Simulation summary

According to HSE03, CdSnSSe [R3̄m, No. 166] (on the lattice of PbSnSSe) has a calculated minimum direct band gap of 0.959 eV.